Calculated properties

Task: estimate the DFT-PBEsol result for cubic Mo2TaZr (space group Fm-3m).
Answer: mean atomic volume 17 Å³ per atom